KCu(HSeO3)2Br [P2/c] was studied in r2SCAN+U, where its calculated least direct gap equals 1.92 eV.

Within HSE, LiIrCl6 [C2, no. 5] is found to have a calculated least direct gap of 0.91 eV.

AgCuF5 [P-1, no. 2] was studied in HSE, where its calculated least direct gap equals 2.15 eV.

Sr2EuV2O8 [R-3m, no. 166] was studied in r²SCAN, where its calculated least direct gap equals 0.21 eV.

Within HSE, SrVF7 [P21/m] is found to have a calculated least direct gap of 4.26 eV and a calculated band gap with spin-orbit coupling of 4.23 eV.

MgMn2O4 [I41/a, no. 88] was studied in HSE, where its calculated least direct gap equals 2.91 eV.

Within HSE, KH2At [P21/m, no. 11] is found to have a calculated least direct gap of 4.53 eV, a calculated band gap with spin-orbit coupling of 3.69 eV and a calculated least direct gap with spin-orbit coupling of 3.70 eV.

Within HSE, C7H6N2O5 [Cc, no. 9] is found to have a calculated least direct gap of 3.69 eV and a calculated band gap with spin-orbit coupling of 3.69 eV.